the reaction Ru(OH)* + H* → Ru* + H2O* on Ru/Si-terminated CsCl-type RuSi(110) was studied in rev-vdW-DF2 (remark: the saddle is only one stage's, and another may be higher; DFT didn't follow the whole path), where its stretched Ru-O bond length in the TS geometry (bond breaking) equals 2.03 Å, its oxygen-hydrogen distance in the activated complex (bond being formed) equals 1.46 Å, its modulus of the imaginary harmonic frequency of the transition structure on a rigid slab equals 1011 cm-1, its q_Bader(ads) at the TS equals -0.61 e and its ΔE_ZPE‡ for the forward reaction equals -0.05 eV.

the reaction Ru(acac)3* + O* → Ru(acac)2* + CH3C(O)2CHC(CH3)O* on Ru(0001) (acac: acetylacetonate) was studied in rev-vdW-DF2 (remark: the saddle is only one stage's, and another may be higher; DFT didn't follow the whole path), where its stretched Ru-O bond length in the TS geometry (bond breaking) equals 2.08 Å, its carbon-oxygen distance in the activated complex (bond being formed) equals 1.65 Å, its modulus of the imaginary harmonic frequency of the transition structure on a rigid slab equals 217 cm-1, its q_Bader(ads) at the TS equals -2.00 e and its ΔE_ZPE‡ for the forward reaction equals -0.02 eV.